{"compound": "Ti13Fe3", "space_group": "Amm2", "method": "vdW-DF2", "remark": "doubtful: it includes the strain energy of another functional's geometry", "formation energy [eV/atom]": -0.1}
{"compound": "InGa2B2Sb5", "space_group": "R3m", "method": "PBEsol", "formation energy [eV/atom]": 0.3}
{"compound": "HfSn2S4Se2", "space_group": "P-3m1", "method": "TM", "remark": "doubtful: it includes the strain energy of another functional's geometry", "formation energy [eV/atom]": -0.9}
{"compound": "Co7Sn", "space_group": "Fm-3m", "method": "MACE-MPA-0 (machine-learned potential)", "formation energy [eV/atom]": 0.1}
{"compound": "Ca2TaCo4Si3", "space_group": "P-4m2", "method": "MS-B86bl", "formation energy [eV/atom]": -0.3}
{"compound": "Cs2RbInF6", "space_group": "Fm-3m", "method": "PBEsol", "formation energy [eV/atom]": -2.7}
{"compound": "BiSbSe4", "space_group": "C2/m", "method": "PET-OMat-S (machine-learned potential)", "remark": "doubtful: it includes the strain energy of another functional's geometry", "formation energy [eV/atom]": -0.2}
{"compound": "AuSi6F5", "space_group": "Cmcm", "method": "rev-vdW-DF2", "formation energy [eV/atom]": -1.0}
{"compound": "Ta2SiGe", "space_group": "Pmc21", "method": "r²SCAN", "formation energy [eV/atom]": -0.2}
{"compound": "SrCdSCl2", "space_group": "P2/m", "method": "r²SCAN", "remark": "doubtful: it includes the strain energy of another functional's geometry", "formation energy [eV/atom]": -1.9}
{"compound": "FeCoPd", "space_group": "Pnma", "method": "PET-OMat-S (machine-learned potential)", "formation energy [eV/atom]": 0.0}
{"compound": "Ta3TeSe5", "space_group": "Cm", "method": "r²SCAN", "remark": "doubtful: it includes the strain energy of another functional's geometry", "formation energy [eV/atom]": -0.8}
{"compound": "Mn4Rh4Ir3RuSi4", "space_group": "P-43m", "method": "SCAN+rVV10", "remark": "doubtful: it includes the strain energy of another functional's geometry", "formation energy [eV/atom]": -0.7}
{"compound": "LiGe2P3", "space_group": "Imm2", "method": "HSE06", "formation energy [eV/atom]": -0.2}
{"compound": "Ti2RuFeO6", "space_group": "Cm", "method": "r²SCAN", "formation energy [eV/atom]": -2.2}
{"compound": "BaAgBi", "space_group": "P63/mmc", "method": "PBEsol+D3", "remark": "doubtful: it includes the strain energy of another functional's geometry", "formation energy [eV/atom]": -0.7}